{"compound": "Na2HgSiS3Se", "space_group": "Cm", "method": "r²SCAN", "volume [Å³/atom]": 23.4}
{"compound": "Al5 As1 N3 P1", "space_group": "C222_1", "method": "HSE", "energy of formation [eV/atom]": -0.91}
{"compound": "Al3 Ga3 S6 Se2 Te1", "space_group": "Cm", "system": "(001) in-plane biaxial strain of +2%", "method": "HSE", "volume [Å³/atom]": 24.4}
{"compound": "C12H30I4N2", "space_group": "C2/m", "method": "r²SCAN", "theoretical band gap [eV]": 2.28}
{"compound": "HfZr2Ni4Ge4", "space_group": "Immm", "method": "r²SCAN", "bulk modulus [GPa]": 168}
{"compound": "Rb3OsSe4", "space_group": "I4/mmm", "method": "HSE", "density of states within about 0.2 eV of the Fermi level [states/eV per atom]": 0.166, "spin polarisation near the Fermi level [%]": 9.42, "largest spin moment on one atom [μB]": 1.259}
{"compound": "Hf2 Sn3 Te10", "space_group": "P-3m1", "method": "r2SCAN+D3(BJ)", "volume [Å³/atom]": 32.1}
{"compound": "Al2 B2 Ru3", "space_group": "Cmmm", "method": "optB88-vdW", "volume [Å³/atom]": 11.4}
{"compound": "Mn1 O6 Sc2 Zr1", "space_group": "R3", "method": "GGA-PBEsol", "net moment [μB/atom]": 0.50}
{"compound": "C6H12N4O8Ge", "space_group": "P-1", "method": "HSE06+D3(BJ)", "remark": "doubtful: the cell isn't fully relaxed", "lowest optical phonon at the zone centre (negative if imaginary) [cm⁻¹]": 28.49}
{"compound": "Br6 K1 Mo1", "space_group": "R-3m", "method": "GGA-PBEsol", "net moment [μB/atom]": 0.12}
{"compound": "Rb2SbSeCl5", "space_group": "I4mm", "system": "+3.38% shear strain between [110] and [001]", "method": "DFT-LDA", "energy relative to the unstrained cell [meV/atom]": 0.413, "shear stress [GPa]": 0.364}